Simulation summary

| Compound | Symmetry | Case | Theory | Remark | Result |
|---|---|---|---|---|---|
| Au3AgZn4 | R-3m | (11-20) surface, 4.4 Å film | r²SCAN | - | D(E) averaged from about 0.2 eV below to about 0.2 eV above EF 0.358 states/eV per atom |
| As2CsRu2 | I4/mmm | - | r²SCAN | - | unit-cell edge length a 4.087 Å; unit-cell parameter c 14.63 Å; volumetric mass density 6.589 g/cm^3; avg. NN distance rNN 2.679 Å; avg. distance from As to its 4 NNs 2.415 Å |
| AgIn3Pt2Y3(10-10) surface | P-62m | film thickness 20.0 Å | WC | doubtful: it includes the strain energy of another functional's geometry | specific surface energy 1.5 J m-2 |
| Ag4Pt7(001) surface | C2/m | film thickness 13.4 Å | EAM (force field) | - | specific surface energy 2.5 J m-2 |
| BaSi2 | C2/m | (010) surface, 8.3 Å film | PBEsol | - | avg. NN distance rNN 2.642 Å; film thickness measured between the outermost atomic centers 6.657 Å; shortest interatomic distance d_min 2.328 Å |
| Ga2AlB5N8 | R3m | C substituting for N (site 6 of 8), 3.12% C | PBEsol | doubtful | total spin moment ms of the cell 0.120 Bohr magnetons; largest on-site spin moment 0.033 Bohr magnetons |
| GaAl2N2P | P3m1 | - | HSE06 | - | D(E) averaged from about 0.4 eV below to about 0.4 eV above EF 0.022 states/eV per atom; polycrystalline shear modulus in the Voigt-Reuss-Hill approximation 78.79 GPa; VRH-averaged elastic modulus E 200.1 GPa; elastic tensor component C11 256.5 GPa; elastic tensor component C12 81.53 GPa; elastic tensor component C13 83.23 GPa |
| In5Bi | R32 | neutral In-on-Bi antisite, 24-atom cell | PBEsol | - | D(E) averaged from about 0.4 eV below to about 0.4 eV above EF 0.489 states/eV per atom |
| PtCu5 | P2/m | - | r²SCAN | - | unit-cell edge length a 4.373 Å; cell parameter along the b axis 2.692 Å; unit-cell parameter c 6.262 Å; volumetric mass density 11.56 g/cm^3; avg. NN distance rNN 2.519 Å; conventional-cell β 92.74 ° |
| Y3Se2S2 | C2/m | - | PBEsol | - | calculated band-gap energy 0.0 eV |
| AlCuGa(101) surface | P4/nmm | film thickness 9.9 Å | r²SCAN | - | avg. NN distance rNN 2.444 Å; film thickness measured between the outermost atomic centers 7.903 Å; shortest interatomic distance d_min 2.410 Å |
| MoNiAs | P-62m | (10-10) surface, 20.6 Å film | N12 | doubtful: it includes the strain energy of another functional's geometry | specific surface energy 2.2 J m-2 |